According to DFT-HSE06, the (110) antiperovskite Sr₃GeO surface (space group Pnma) (top layer half a plane of Sr₄Ge₂, then Sr, from the bulk band edges) has an E_vac − E_VBM of 2.4 eV.

According to DFT-HSE06, the (221) Sr₃ZnO₄ surface (space group Cmmm) (top layer O, then 2 Sr, from the bulk band edges) has an E_vac − E_VBM of 4.4 eV.